Simulation summary

Crystal & Space group & Theory & Remark & Result \\
\hline
SnZn4SeTe4 & I4/mmm & PET-MAD-S 1.6 (machine-learned potential) & without LO-TO splitting & highest-frequency Γ mode without LO–TO splitting 132 1/cm \\
Ca2 O6 Sn1 Zr1 & Pm & DFT-PBEsol & - & average electron effective mass 0.36 mₑ \\
Hf1 In1 Zr4 & Cmmm & r2SCAN+SOC & - & average DOS within approximately ±0.2 eV of the Fermi level 1.066 states/eV per atom \\
Ge1 V5 & Cmmm & DFT-r2SCAN & - & maximum distance from V to its first-shell neighbors 3.146 angstrom \\